Computed values

## Sr₂IrAl₂ (#12), in the unit cell of Sr₂IrGa₂
r²SCAN results
electronic density of states near the Fermi level (within about 0.2 eV): 0.601 states/eV per atom

## Li7TaO6 (R3), +3% shear strain between [11-20] and [1-100]
GGA-PBEsol results
remark: doubtful
conduction-band effective mass: 2.54 m0

## Pt₄NiAl₂Ru₃ (#38)
GGA-PBEsol results
theoretical VBM–CBM gap: 0.00 eV

## CdSnO₂ (#74)
HSE06+D3 results
theoretical minimum vertical band gap: 1.434 eV

## Hf₂GaN (#166)
r²SCAN results
unit-cell edge length a: 3.196 angstrom
unit cell dimension c: 20.72 angstrom
ρ_calc: 11.98 g/cc
average nearest-neighbour interatomic distance: 2.393 angstrom

## Cu₄CdHgCl₈ (#38)
GGA-PBEsol results
atomic volume: 23.0 Å³/atom

## K₃Na₂AuO₂Te (#115), -1% (001) biaxial strain
HSE results
atomic volume: 26.6 Å³/atom

## Li₂CaAg₂P₂ (#166), -2.4% (10-10) biaxial strain
GGA-PBEsol results
atomic volume: 16.3 Å³/atom

## LaLu₂TaO₇ (#63)
r²SCAN results
atomic volume: 13.4 Å³/atom

## Ag2CdCl4 (C2/m)
LMBJ results
conduction-band effective mass: 0.47 m0

## PtTe₂O₈ (#12)
rev-vdW-DF2 results
softest optical mode frequency at q = 0 (negative if unstable): 61.89 1/cm

## Pt₆Zn₃Al₂Ga (#65)
GGA-PBEsol results
atomic volume: 14.2 Å³/atom

## Mo4CoRh (F-43m)
MS-B86bl results
atomic volume: 15.5 Å³/atom

## Mg₂AgF₅ (#63)
r²SCAN results
E_f: -3.12 eV/atom

## CrCo₅ (#123)
GGA-PBEsol results
electronic density of states near the Fermi level (within about 0.2 eV): 1.360 states/eV per atom
degree of spin polarisation around E_F: -32.09 %
largest on-site spin moment: 1.575 μ_B

## Sc₃Pd₂Hg (#123)
GGA-PBEsol results
bulk modulus K: 107 GPa